Simulation summary

A random alloy of Mo1.5Ni0.5B (I4/mcm) was studied in r2SCAN, where its formation energy equals -0.23 eV per atom.